Calculations on a Ga atom (neighbours O at 1.82, 1.88 and 1.91 Å; H at 1.55 Å; nearest metal Zn at 2.96 Å; 1.55 Å from the defect) at an O vacancy holding one H (charge -1; as H on metal; the missing O was bonded to 2 In and 1 Ga; nearest metals Ga at 1.7 Å, In at 2.6 Å, Ga at 3.2 Å, Zn at 3.3 Å and In at 3.5 Å) in underdense amorphous InGaZnO₄ of density 4.75 g/cm³ with r2SCAN ΔSCF (remark: not checked against measurements; a learned potential made the glass; it may ionize in a larger cell; metals trap two of the electrons, and in HSE06 such forms are almost never as stable as charge +1; without the cell's charged background, about 0.2 eV higher per unit of positive charge) yield a gallium 2p core-level binding energy minus its mean value in the film without defects of -0.04 eV.